Computed values

bare Ru(10-10) surface, reaction SiMe3(NMe2) → C5H14NSi* + H* (by C-H scission; SiMe3(NMe2) = (dimethylamino)trimethylsilane), 0.92 nm² cell by RPBE//r2SCAN+rVV10 (remark: not checked against measurements; its electronic state is in doubt; r2SCAN+rVV10's magnetism here may be an artefact) => reaction energy with the products still adsorbed and the surface annealed, referenced to the separated reactants -0.20 eV
reaction CO* → C* + O* on Si-terminated C49-TiSi2(021) (axes a < c < b) by RPBE//rev-vdW-DF2 (remark: not checked against measurements) => energy of reaction with all species adsorbed separately -1.28 eV
decomposition of surface-bound SiH2OC(CH3)(CHC(CH3)(O)) to adsorbed acetylacetonate and adsorbed SiH2 on molybdenum (321), acac: acetylacetonate by RPBE//rev-vdW-DF2 (remark: not checked against measurements) => energy of reaction with all species adsorbed separately -0.84 eV
amorphous SiO2 with 4.1 OH per 100 Å² of surface, reaction O-[C5H13O2Si]* + MoCl5 → O-MoCl4* + [C5H13O2Si]Cl at a full inhibitor layer of trimethoxy(propyl)silane (bound by Si(nPr)(OMe)3 + H* → SiC5H13O2* + CH4O; 2.8 per nm²), 1.45 nm² cell by optB88-vdW//r2SCAN+rVV10 (remark: not checked against measurements; one patch of a glass that a learned potential made; the separated products may be too high; the slab has a lower form) => ΔE_rxn (separated reactants → separated products) 0.00 eV
step AlBr(ad) + H(ad) → HBr(ad) + Al(ad) on the W (110) facet by RPBE//rev-vdW-DF2 (remark: this method puts whole depositions too far uphill) => energy of reaction with all species adsorbed separately 2.40 eV
amorphous HfO2 with 6.7 OH per 100 Å² of surface, reaction [C6H13S]* + HfCp(NMe2)3 → NMe2* + [C6H13S]Hf(C5H5)(NMe2)2 (HfCp(NMe2)3 = (cyclopentadienyl)tris(dimethylamido)hafnium) at a full inhibitor layer of hexanethiol (bound by HexSH + OH* → C6H13S* + H2O; 4.2 per nm²), less one molecule per cell,, 1.19 nm² cell by ωB97M-V//r2SCAN+rVV10 (remark: not checked against measurements; one patch of a glass that a learned potential made) => E(adsorbed products) − E(separated reactants) -1.02 eV, ΔE_rxn (separated reactants → separated products) 0.06 eV
loss of one O atom from adsorbed WO2I2 to the surface, forming WOI2* and O*, on Si-terminated WSi2(112) in the tetragonal phase by RPBE//rev-vdW-DF2 (remark: this method puts whole depositions too far uphill; the surface itself rearranges) => energy of reaction with all species adsorbed separately -0.10 eV
decomposition of surface-bound SiCl2F2 to SiClF2* and Cl* on Ru/Si-terminated CsCl-type RuSi (110) by r2SCAN+rVV10//rev-vdW-DF2 (remark: not checked against measurements) => energy of reaction with all species adsorbed separately -0.93 eV
GaN(0001) surface terminated by OH on three quarters of the top Ga and by H2O on the remaining quarter, reaction OH* + BuSH → SBu* + H2O (BuSH = butanethiol), 1.05 nm² cell by r2SCAN+rVV10 (remark: not checked against measurements; other bonds change too; the polar slab has an unscreened field; the slab has a lower form) => E(adsorbed products) − E(separated reactants) -0.63 eV, ΔE_rxn (separated reactants → separated products) -0.07 eV, ΔE_des (gaseous product) 0.56 eV
reaction of adsorbed NH3 with adsorbed F to form adsorbed NH2 and adsorbed HF on the Si-terminated (112) surface of MoSi2 in the tetragonal structure by rev-vdW-DF2 (remark: not checked against measurements) => energy of reaction with all species adsorbed separately 1.40 eV
CHC(O)CCHCHC* → CCHCHCCO* + CH* on Rh(211) by rev-vdW-DF2 (remark: not checked against measurements) => energy of reaction with all species adsorbed separately -0.19 eV
the reaction MoO(OH)Br2* → MoO2Br2* + H* on Si-terminated Mo3Si(110) by rev-vdW-DF2 (remark: this method puts whole depositions too far uphill) => energy of reaction with all species adsorbed separately -0.06 eV
strained Si0.75Ge0.25(001)-(2×1):H, lattice-matched in plane to Si (strain −1.0%), reaction GeH4(g) + H* → GeH3* + H2(g) (exchange with a surface group; the molecule's Ge atom gives one of its own H atoms to the leaving group, and takes the surface's) at a surface Si atom, 2.36 nm² cell by ωB97M-V//r2SCAN+rVV10 (remark: not checked against measurements; one random arrangement of the alloy; other bonds change too) => ΔE_rxn from the separated reactants to the separated products -0.25 eV, energy of reaction from isolated reactants to adsorbed products, before any product desorbs -0.31 eV, desorption energy of the volatile product 0.06 eV
(0001) surface of β-Si3N4 bearing 6.0 Si-H bonds and 6.0 NH groups per square nanometer, reaction Si-H* + SiMe3(NMe2) → Si-NMe2* + SiHMe3 (SiMe3(NMe2) = (dimethylamino)trimethylsilane), 1.50 nm² cell by rev-vdW-DF2//r2SCAN+rVV10 (remark: not checked against measurements) => E(adsorbed products) − E(separated reactants) -0.50 eV, ΔE_rxn (separated reactants → separated products) -0.13 eV, ΔE_des (gaseous product) 0.37 eV
the reaction CH3CHC* + O* → CH2CHC* + OH* on Co(0001) by RPBE//rev-vdW-DF2 (remark: not checked against measurements) => energy of reaction with all species adsorbed separately 0.58 eV